DFT results

According to LDA, Ag2TaNbO6 (11-20) (R-3) (10.9 Å film) has an electron affinity χ of 4.24 eV.
At the PBEsol level, the (100) surface of SnGeSi (C2/m) (12.4 Å film, hydrogen-capped) shows an electron affinity χ of 3.95 eV.
At the PBE+D3 level, Ga3AlAs2Sb2 (11-20) (P3m1) (6.3 Å film) shows an electron affinity χ of 4.38 eV.
At the LDA level, a nanosheet of ScGe2SbSe5 (P3m1) (1 layer) (remark: doubtful) shows an electron affinity χ of 4.44 eV.
At the r2SCAN level, a nanosheet of Pb8Se5S3 shows an electron affinity χ of 2.80 eV.
At the HSE06@PBE level, a nanosheet of palladium thiophosphate (P-3m1) (3 layers) shows an electron affinity χ of 4.50 eV.
According to r2SCAN, a nanosheet of AlGa7Te2Se2S4 (remark: doubtful) has an electron affinity χ of 3.63 eV.
According to r2SCAN+D3(BJ), a sheet of Ga4TeSeS2 (Cm) (1 layer) (remark: doubtful) has an electron affinity χ of 3.90 eV.
At the PBE+D3(BJ) level, a nanosheet of Cd2In2O5 (P-3m1) (1 layer) shows an electron affinity χ of 6.79 eV.
According to revTPSS, cubic CsO4Cl (001) (4.0 Å film) has an electron affinity χ of 1.07 eV.
According to LDA, antifluorite potassium selenide (111) (Fm-3m) (17.2 Å film) has an electron affinity χ of 1.57 eV.
At the PBE level, a (111)-oriented film of cadmium(II) fluoride (about 10 Å thick, with Cl for the outermost F) shows an electron affinity χ of 5.29 eV.